formula; symmetry; theory; formation energy [eV/atom]
WPt17O36; #164; optB86b-vdW; -0.63